Calculated properties

- ilmenite-type CuVO3 (R-3): DFT-r2SCAN average atomic basin volume of copper from Bader analysis 9.5 Å³, average atomic basin volume of vanadium from Bader analysis 6.6 Å³, average atomic basin volume of oxygen from Bader analysis 11.1 Å³